Calculated properties

With DD-PBE0 on HSE06 geometries, we obtain for the vacancy–vacancy complex (VAs–VGa) in GaAs (charge +1, spin 1/2, about Cs symmetry, nucleus: As with 3 Ga at 2.41 to 2.44 Å, 3.63 Å from the atom with the most spin, mean of 2 alike) (remark: sensitive to the k-mesh; the isotropic part lacks core polarization) an isotropic part of the ⁷⁵As hyperfine interaction of 109 MHz and a ⁷⁵As dipolar hyperfine coupling A_dip (A∥ = A_iso + 2A_dip) of 17.6 MHz.